First-principles data

BeCN2 (space group Cmc21) by hybrid DFT (HSE06) -> computed smallest direct band-gap energy Eg,dir 3.46 eV
Si: silicon with 3 Si removed, in charge state −2, structure e8e39d by DFT (r2SCAN) -> energy referenced to the starting point -1.46 eV
BN: monolayer hexagonal BN with 3 C added and 1 N removed, structure bc6b81 by DFT (r2SCAN) -> energy referenced to the starting point -0.95 eV
Er3Ni2Bi3 (space group Imm2), (001) surface by PET-MAD, on a structure that it relaxed and DFT didn't -> E_ads(CH₃) from MLIP relaxation -0.08 eV
BaCaMg₂Si₂ (space group P4/nmm, tetragonal) by DFT-PBE -> formation energy -0.40 eV/atom
NiZrTe (space group I4/mmm), (001) surface, no spin by r²SCAN+rVV10 (remark: perhaps lowered by a distortion) -> specific surface energy 0.22 J/m²
Bi2Hg5Si4F36 (space group P-3m1) by HSE06+D3 -> computed energy band gap 3.73 eV
LiCu₂VSe₄ (space group P4̄2m, tetragonal) by r²SCAN+rVV10 -> volume per atom 23.0 A^3/atom
HfNbSe (space group P4/nmm, tetragonal) by r²SCAN+rVV10 -> volume per atom 20.0 A^3/atom
CsPd₂Si₂ (space group I4/mmm, tetragonal) by DFT-PBE -> formation energy -0.33 eV/atom
(0001) NaLi₂BiCl₆ surface (space group R3̄, rhombohedral), against: GaAs by HSE06, with the vacuum from r²SCAN+rVV10 -> HSE06 ionization potential 7.68 eV, electron affinity χ calculated with HSE06 2.71 eV
CaTi₂O₄Cl₂ (space group I4/mmm, tetragonal) by rev-vdW-DF2 -> formation energy -2.83 eV/atom
ZnTe–MgTe alloy (20% MgTe) doped with Li to 10^18 cm⁻³, grown at 800 °C, anion share 1 and a hydrogen partial pressure of 10^−1 bar, with a post-growth anneal at 500 °C by VASP (PBEsol with hybrid band edges) -> log10 of the solubility limit in cm⁻³ 20.77, thermodynamic supersaturation -0.489 eV
BiNpO (space group P4/nmm, tetragonal) by DFT (r2SCAN) -> volume per atom 23.0 A^3/atom
(001) HfBr₂F₂ surface (space group P4/mmm, tetragonal) by band alignment in G0W0 (on r²SCAN's bands) -> ionization energy (G0W0) 9.49 eV, electron affinity χ of the lowest-energy surface from G_0W_0 3.68 eV
TlSn₂F₅ (space group P2₁/m, monoclinic) by optB86b-vdW -> formation energy -2.21 eV/atom
Ra2Pd2AuTl (space group Cm) by DFT (r2SCAN) -> formation energy -0.50 eV/atom
GaSb with 20% GaAs, doped with 10^18.2 cm⁻³ Zn, grown at 450 °C with anion share 0.3 by VASP (PBEsol with hybrid band edges) (remark: in holes, at the solubility limit) -> log10 of the doping limit in cm⁻³ 19.71
GaHf₂N₃ (space group R3̄m, rhombohedral) by DFT (r2SCAN) -> D_calc 9.76 g/cm³, signed distance to the hull of all other phases (positive above) 173 meV atom⁻¹, E_coh 6.35 eV/atom, D(EF) 0.08 per eV per atom
Rb₂Ba₅Au₁₀Sn₂ (space group R3̄m, rhombohedral), spin polarization neglected by DFT-PBE -> D_calc 7.91 g/cm³, E_coh 3.16 eV/atom, D(EF) 0.50 per eV per atom
BaAu₂Ge₂ (space group I4/mmm, tetragonal) by DFT-PBE -> formation energy -0.51 eV/atom
GaAs, doped with 10^19.55 cm⁻³ Be, grown at 900 °C with anion share 0.7 by VASP (PBEsol with hybrid band edges) -> log10 of the hole concentration in cm⁻³ 19.55, decimal logarithm of the compensation charge density in cm⁻³ 17.4, log10 of the solubility limit in cm⁻³ 20.47, thermodynamic supersaturation -0.389 eV
ZrPdAu (space group Cmcm, orthorhombic) by DFT (r2SCAN) -> D_calc 12.19 g/cm³, signed distance to the hull of all other phases (positive above) 10 meV atom⁻¹, E_coh 5.17 eV/atom, D(EF) 0.36 per eV per atom
H/H-terminated Ge₁Si₁ slab strained by −1% with an areal electron density of 15×10¹² cm⁻² by our DFT code (LDA, rigid bands) -> Stark-induced change in the band gap 51 meV
CdBr₂ (space group R3̄m, rhombohedral) by r²SCAN+rVV10 -> volume per atom 28.7 A^3/atom
(0001) NbAsSe₂ surface (space group R3̄m, rhombohedral) by DFT (r2SCAN) -> specific surface energy 0.04 J/m²
Rb4CdO3 (space group C2/m) by DFT (r2SCAN) -> D_calc 4.29 g/cm³, signed distance to the hull of all other phases (positive above) 94 meV atom⁻¹, E_coh 2.68 eV/atom
Zn2ThSi4O12 (space group P4/nbm) by DFT (r2SCAN) -> magnetization M 0.00 μ_B/atom
Tl₃TaTe₄ (space group I4̄3m, cubic) by hybrid DFT (HSE06) -> computed smallest direct band-gap energy Eg,dir 2.00 eV
tetragonal BiOBr (space group P4/nmm), (001) surface by r²SCAN+rVV10 -> ionization energy 7.44 eV; vs experiment: BiOBr (P4/nmm): ionisation energy = 5.94 eV (as-prepared powder, UPS)
CsIr₂Ge₂ (space group I4/mmm, tetragonal) by DFT (r2SCAN) -> magnetization M 0.00 μ_B/atom
Pr₃Pd₆Ga₂ (space group Immm, orthorhombic) by DFT (r2SCAN) -> volume per atom 20.1 A^3/atom